First-principles data

SiO2(101) (α-cristobalite, 4.9 single silanols/nm²), band of the Si-O stretch of O bonded to Mo and Si (mixed with the Si-O stretch of OH bonded to Si; Mo-O stretch of O bonded to Mo and Si; one mode per cell) at the reacting site after the step O-MoCl4* + N2H4 → O-MoCl3(NHNH2)* + HCl (earlier: MoCl5 binds at O-H and loses Cl as HCl), A_cell = 1.6 nm²
functional: rev-vdW-DF2
remark: the product may have lower forms
bond length averaged over the stretching bonds: 1.643 Å